Computed values

Calculations on Ca2PbBr6 (P-31m) with r2SCAN+D3(BJ) yield a heat of formation of -2.08 eV atom⁻¹.
With r²SCAN, we obtain for In4GaP4Bi (R3m) a heat of formation of -0.24 eV atom⁻¹.
With MACE-MPA-0 (machine-learned potential), we obtain for CoIrSi (P63/mmc) a heat of formation of -0.39 eV atom⁻¹.
With GAM, we obtain for SnAsTe3 (P2_1/m) (remark: doubtful: it includes the strain energy of another functional's geometry) a heat of formation of 0.07 eV atom⁻¹.